Crystal & Space group & Case & Method & Result \\
\hline
ordered Sn$_{0.5}$Ge$_{0.5}$Te & P2/m, No. 10 & - & AMSET without the carriers' screening of phonons (r²SCAN's bands fitted to HSE06's, with spin-orbit coupling) & intrinsic electron–polar-phonon scattering rate at 900 K 71.3 per ps \\
Mg$_{2}$NiO$_{3}$ & Immm, No. 71 & temperature: 300, grain: 20 & Boltzmann equation in PET-OMat, on a structure that the potential relaxed and DFT didn't & proportion of lattice thermal conductivity due to interband phonon tunnelling at room temperature (Boltzmann transport, machine-learned interatomic potential) 2.05 %; relative weight of the four-phonon channel in the scattering of phonons that carry heat, from MLIP-based Boltzmann transport at room temperature 7.3 %; κ-weighted median phonon MFP (MLIP, BTE, 300 K) 107.8 nm; a-axis lattice thermal conductivity at room temperature (BTE, machine-learned potential) 26.56 W/m-K; κ$_{L}$ along b at room temperature (BTE, MLIP) 22.58 W/m-K; κ$_{L}$ along c at room temperature (MLIP-BTE) 25.01 W/m-K \\
ordered In$_{0.5}$Al$_{0.5}$P & P$\bar{4}$m2, No. 115 & bands: r2scan, direction: fastest, kelvin: 300, field: 100, length: 50 & Monte Carlo on r²SCAN's valleys & peak drift velocity v$_{p}$ of electrons 1.22 10⁷ cm/s; applied field needed to bring electrons to 90% of their highest drift velocity 69 kV/cm; (v$_{peak}$ − v$_{d}$(2E_peak))/v$_{peak}$ for electrons 16 %; electron v$_{d}$ (100 kV/cm) 1.21 10⁷ cm/s; electron ⟨E⟩ at 100 kV/cm 0.149 eV; average electron transit velocity for the first 50 nm traveled in a 100 kV/cm field 1.25 10⁷ cm/s \\
F$_{6}$HgSn & P$\bar{1}$, No. 2 & - & r2SCAN meta-GGA & elastic shear modulus 15 GPa; elastic modulus (E) 42 GPa \\